hexagonal GaLuO3 (P63/mmc), -1.6% biaxial strain in the (11-20) plane by DFT-PBE (remark: doubtful) -> calculated Eg 2.61 eV
rock-salt AlAs (Fm-3m) by DFT-PBEsol -> ΔHf -0.23 eV/atom [experiment: AlAs (cubic, F-43m): formation enthalpy = -116.3 kJ/mol, or -0.6027 eV/atom (298 K)]